Simulation summary

r2SCAN+U predicts that AgO8S2V [C2/m] has a calculated band gap of 1.14 eV.
GW (G0W0@r2SCAN) predicts that strontium zinc arsenide (SrZn2As2) [P-3m1] (start: r²SCAN) has a calculated band gap of 1.25 eV.
DFT-HSE06 predicts that C4Na2O8Sn [C2/c] has a calculated band gap of 4.10 eV.
GW (G0W0@HSE06) gives Ba2Cu2ZrS5 [C2/m] (start: HSE06) a calculated band gap of 0.92 eV.
DFT-r2SCAN gives thallium cobalt fluoride (Tl2CoF4) [I4/mmm] a calculated band gap of 1.78 eV.
DFT-HSE06 gives indium aluminum phosphide (InAlP2) [P-4m2] a calculated band gap of 2.27 eV. In experiments on Al0.5In0.5P (alloy, F-43m), the smallest direct gap is 2.61 eV (film, 6e+17 carriers per cm³, p-type cladding layer in laser structure, photoreflectance).
DD-r2SCANH with spin-orbit coupling predicts that calcium zirconium oxide (Ca3Zr2O7) [Cmcm] has a calculated band gap of 6.18 eV.
DFT-r2SCAN predicts that potassium yttrium diphosphate [C2/c] has a calculated band gap of 6.05 eV.